When Ta substituting for Nb in HfNbTe4 in P-3m1 (1 in 4) is calculated with HSE06+D3(BJ) (remark: doubtful: it includes the strain energy of another functional's geometry), the substitution energy is 0.25 eV.
When the neutral Al vacancy (VAl) in InAl₂As₃ in Cmc2₁ (36-atom supercell, elemental reference states) is calculated with DFT (PBEsol) (remark: doubtful), the formation energy is 3.85 eV.